Simulation summary

Ti5Si3 [P63/mcm], Ca migration by the vacancy mechanism, on Ti's site, paired with a vacancy of Ti by r²SCAN → m_Ca, lowest-energy state 0.01 Bohr magnetons, relaxation volume in the lowest-energy state 7.2 Å³, shortest Ca–Si interatomic distance in the most stable configuration 2.69 angstrom, shortest Ca–Ti interatomic distance in the most stable configuration 3.13 angstrom